Calculated properties

| Formula | Space group | Case | Method | Near-Fermi-level density of states (DOS, window half-width ≈ 0.2 eV) [states/eV per atom] |
|---|---|---|---|---|
| trinickel phosphide | Cmcm | (001) face, thickness t = 16.4 Å | HISS | 0.323 |